amorphous In-Ga-Zn oxide (In:Ga:Zn = 5:1:3), Zn atom (bonded to 4 O; 3.63 Å from the defect) at an O vacancy holding two H (charge 0; as two H on metals; the missing O was bonded to 3 In and 1 Ga; nearest metals Ga at 1.9 Å, In at 2.3 Å, In at 2.3 Å, In at 2.4 Å and In at 3.5 Å); r2SCAN meta-GGA (remark: such values missed their lab check; a learned potential made the glass); nuclear quadrupole coupling constant C_Q of ⁶⁷Zn 31.0 MHz; electric field gradient asymmetry parameter 0.55
gaseous AlBr3, name: aluminium tribromide; ωB97M-V//ωB97X-D3(BJ) (remark: not checked against measurements); electron affinity (vertical) 0.25 eV; adiabatic electron affinity (EA_a) 1.44 eV; vertical photodetachment energy of the anion 2.60 eV